Rh7Al (space group Fm-3m)
functional: r2SCAN
energy cost of the most favourable interchange of two atoms of different species: 0.75 eV

TlGd3O (space group Pm-3m, No. 221)
functional: r2SCAN
magnetic moment per atom: 0.0 Bohr magnetons per atom

half-Heusler BiRhHf
functional: r2SCAN
volume: 22 Å³/atom

UHf4C5 (space group R-3m), (10-17) surface
functional: r2SCAN
work function: 3.5 eV

Mn2Sc (space group Cmcm, No. 63)
functional: r2SCAN
rigidity modulus: 60 GPa
modulus of elasticity: 138 GPa

L12 AuPd3 (221) surface
functional: RPBE
work function: 4.9 eV

ScYO2 (space group R-3m, No. 166)
functional: r2SCAN
enthalpy of formation: -3.2 eV/atom

MoW2 (space group Fmmm, No. 69)
functional: r2SCAN
rigidity modulus: 151 GPa
modulus of elasticity: 388 GPa